{"compound": "orthorhombic Sr₃Ir₂In₃", "space_group": "#63", "method": "DFT (r2SCAN)", "elastic stiffness C44 [GPa]": 20.7, "elastic stiffness C55 [GPa]": 17.5, "elastic stiffness C66 [GPa]": 23.1}
{"compound": "monoclinic La₆SiSb₂S₃", "space_group": "#12", "method": "r2SCAN+rVV10", "elastic stiffness C46 [GPa]": -10.6}
{"compound": "triclinic ScPSe₂S₂", "space_group": "#2", "method": "r2SCAN+rVV10", "elastic stiffness C11 [GPa]": 81.1, "elastic stiffness C12 [GPa]": 7.5, "elastic stiffness C13 [GPa]": 11.7, "elastic stiffness C22 [GPa]": 64.0, "elastic stiffness C23 [GPa]": 5.4, "elastic stiffness C33 [GPa]": 23.3}
{"compound": "orthorhombic Ag₅Au₆Al", "space_group": "#65", "method": "DFT (r2SCAN)", "elastic stiffness C11 [GPa]": 147, "elastic stiffness C12 [GPa]": 111, "elastic stiffness C13 [GPa]": 126, "elastic stiffness C22 [GPa]": 147, "elastic stiffness C23 [GPa]": 122, "elastic stiffness C33 [GPa]": 148}